gallium(III) nitride, Zn–vacancy complex (Zn(Ga)–V(N)), charge 0, atom: Ga with 3 N at 1.95 to 1.96 Å, 1.9 Å from the defect by r²SCAN (remark: the vacancy's electrons may be shared out unevenly) → ground-state partial charge on gallium from Bader analysis 1.21 e, defect-induced change in the Bader charge on gallium -0.40 e
zinc-blende GaAs [F-43m], C on As's site next to Ga on As's site, charge -1 by r²SCAN → q_Bader(Ga) for one atom 1.4 Å from the defect center 0.71 e, q_Bader(Ga) for one atom 2.1 Å from the defect center 0.00 e, q_Bader(Ga) averaged over 2 atoms 2.9 Å from the defect center 0.82 e, q_Bader(Ga) averaged over 2 atoms 3.0 Å from the defect center 0.44 e, q_Bader(As) averaged over 2 atoms 3.4 Å from the defect center -0.68 e, q_Bader(Ga) for one atom 4.0 Å from the defect center 0.80 e